First-principles data

With HSE, we obtain for neutral Al on the Sb site (site 1 of 4) in AlGa4AsSb4 (#44) (30-site supercell) (remark: doubtful) a calculated maximum bandgap in the neighbourhood of the Fermi energy of 0.647 eV, a net μ_spin per cell of 0.500 μB and a maximum spin magnetic moment on a single atom of 0.070 μB.

With r²SCAN+D3(BJ)-ATM, we obtain for a neutral Zn vacancy in ZnCdLa2As2O2 (#115) (32-atom host supercell, chemical potentials taken from the elemental phases) (remark: doubtful: it includes the strain energy of another functional's geometry) an E_f of 1.38 eV.

With HSE, we obtain for Cd substituting for Ga (site 2 of 2) in Ga4Rh5Ta (#123) (substitution level 1/16) a density of states within about 0.4 eV of the Fermi energy of 0.248 states/eV per atom.

Calculations on InSbSe3 (#36) with TM (remark: doubtful: it includes the strain energy of another functional's geometry) yield a heat of formation of -0.41 eV per atom.